First-principles data

crystal  space group  theory  states at Fermi level with spin-orbit coupling [per eV per atom]  cohesive energy with spin-orbit coupling [eV/atom]
scandium nickel iridium boride ScNiIr2B  P4/mmm, tetragonal  r²SCAN  0.11  6.17
Zr-Pt compound Zr3Pt2  P4/mbm, tetragonal  r²SCAN  1.02  6.33